Within DFT (PBEsol), interfacial Sc at coincident Mo(110)/TiN(001) (one impurity atom per 0.84 nm², near-coincidence match of 12:10 surface cells, in-plane rotation 26.2°, misfit accommodated by straining TiN -1.9% and -4.1%) (remark: the same calculation in r2SCAN missed its lab check; an idealized interface, with no sites tried inside the TiN; the fracture surfaces are metastable) is found to have a solute-induced change in the work of separation per solute atom in the Rice-Wang model, solute on the Mo side after fracture (negative = embrittling) of -0.69 eV.
Pb_Si in zircon-type ZrSiO4 was studied in DD-RSH-CAM (remark: this charge state isn't settled), where its nearest-neighbour Pb–O distance, charge state -2 equals 2.17 Å and its Pb dopant offset from the lattice site at q = -2 equals 0.67 Å.
Within DFT (r2SCAN), a Zn atom (bonded to 4 O; 3.68 Å from the defect) at an O vacancy holding one H (charge -1; as H on metal; the missing O was bonded to 3 Ga; nearest metals Ga at 1.5 Å, Ga at 1.9 Å, Ga at 2.0 Å, Zn at 2.5 Å and Zn at 3.4 Å) in amorphous Ga-Zn oxide (Ga:Zn = 1:2) (remark: not checked against measurements; a learned potential made the glass; it may ionize in a larger cell; metals trap two of the electrons, and in HSE06 such forms are almost never as stable as charge +1; without the cell's charged background, about 0.2 eV higher per unit of positive charge; with the core hole its sign may differ) is found to have a Zn 1s XPS binding energy shift (initial-state approximation) referenced to the mean of all Zn sites in the defect-free film of -0.25 eV and a Zn 1s binding energy shift without final-state effects, relative to the same atom in the absence of the defect of -0.06 eV.
Within RPBE on rescaled rev-vdW-DF2 geometries, one antimony atom incorporated on the ruthenium sublattice of RuAl at 4.2 Å below the Al/Ru-terminated (110) face (remark: the same calculation in rev-vdW-DF2 missed its lab check on pure metals) is found to have a ΔE_sub (Sb from SbH3(g) − 3/2 H2(g), Ru to Ru(s)) of 0.75 eV.
Within PBEsol ΔSCF on HSE06 geometries, a Si atom (bonded to 2 Si at 2.37 to 2.50 Å and 1 Ge at 2.42 Å; 2.0 Å from the defect's centre; 2.1 Å into the Si0.5Ge0.5 from the interface) at a Ge vacancy (charge -1; spin moment 1 μB; 3.5 Å into the Si0.5Ge0.5 from the interface) in a stack of pseudomorphic Si0.5Ge0.5/Si(001) (remark: atoms' shifts narrowly missed their lab check; one small model of the interface; includes a move of the unpaired electrons, which photoemission may not show; the frozen core made Si's shifts 12% too large in test molecules) is found to have a final-state contribution to the Si 2p binding-energy shift relative to the mean line inside defect-free Si0.5Ge0.5 of -0.35 eV.
Within DFT (PBEsol), the band of the O-H stretch of hydrogen-bonded OH bonded to Ga and In (one mode per cell) at the reacting site before the step O-H* + O-MoO2Cl* → (O)2MoO2* + HCl (earlier: MoO2Cl2 binds at O-H and loses Cl as HCl) on amorphous InGaZnO4 with 6.9 OH per nm² (1.2 nm² cell) (remark: not checked against measurements; one small patch, and a learned potential made the glass) is found to have an IR band intensity per simulation cell (electric field along the surface normal) of 110 km/mol.
the aqueous cleavage of the Si-C bond of SiH-CH2 at a corner of the cage Si4(CH2)6, whose other corners bear H (a cluster model of SiC) by HF (3 further explicit waters, etchant at 1 mol/L, direct path with no adduct) was studied in ωB97M-V/C-PCM//B3LYP-D4 (remark: this method missed its lab check; the change with temperature is unreliable), where its base-10 logarithm of the per-bond Eyring rate in s⁻¹ at 80 °C and an etchant concentration of 1 mol L⁻¹ equals -18.4.
the gas-phase oxidative addition CuI + N2H4 → Cu(NH2)2I was studied in PBE0-D3(BJ)//ωB97X-D3(BJ) (remark: the same calculation in ωB97M-V missed its lab check on transition metals' reaction enthalpies; spin-contaminated; the path may end in a higher isomer of the product), where its enthalpy of reaction at 298 K equals -37.0 kJ mol⁻¹.
the Si–Si bond-breaking reaction of OH⁻ with SiF3-SiF3, a cluster model for silicon, in water (plus 3 explicit H2O, etchant conc. 1 M, proceeding associatively on a path other than the lowest found) was studied in LC-ωPBE-D3(BJ)/SMD//B3LYP-D4 (remark: this method missed its lab check), where its maximum Gibbs energy rise from the reactants or any minimum to a later transition state at 25 °C equals 55.9 kJ mol⁻¹.
Within r2SCAN+rVV10 on r2SCAN geometries, cleavage on the (0001) plane of Sc [P63/mmc] (cut between atomic planes 2.59 Å apart) (remark: not checked against measurements) is found to have a work of cleavage into two relaxed (1×1) surfaces of 3.02 J/m^2, a rigid decohesion energy (sum over both surfaces, no relaxation) of 3.03 J/m^2 and an ideal cleavage strength (rigid separation, estimated at the opening where the r2SCAN stress peaks) of 12.0 GPa.
Within DFT (r2SCAN), the Vac_Al–Vac_N center in w-aluminium nitride (spin state with total moment 0 μB for defect charge 0 and 1 μB for defect charge -1) (remark: a lower electronic state was found; such barriers missed their lab check, and real ones can be far lower) is found to have a classical electron-capture energy barrier from the crossing of the configuration-coordinate curves, initial charge 0 of 0.89 eV and an activation barrier for capture of an electron at charge 0, Marcus model of 0.87 eV.
Within r2SCAN with HSE06 band edges, C_Ga in AlGa3P4 [P-43m] (ordered alloy, under the most favorable growth conditions for the defect, Δμ_C = 0 eV and Δμ_Ga = -1.05 eV relative to the elemental phases) (remark: not checked against measurements) is found to have an E_form at the VBM (q = +1) of 2.51 eV, an E_form at the VBM (q = 0) of 3.90 eV, an E_form at the VBM (q = -1) of 5.43 eV and a formation energy ΔE_f with the Fermi level at the center of the bandgap of 3.65 eV.